Computed values

GGA-PBEsol run on O6 V2 Zn1 (space group C2, #5), ε_[100] = -2%, uniaxial finished: energy relative to the unstrained structure = 0.643 meV per atom